Task: estimate the GGA-PBE result for orthorhombic KLaSn₂O₆ (space group Amm2).
Answer: average volume per atom 14 Å^3/atom

Task: estimate the r²SCAN result for monoclinic GeSi₂O₆ (space group C2).
Answer: average volume per atom 13 Å^3/atom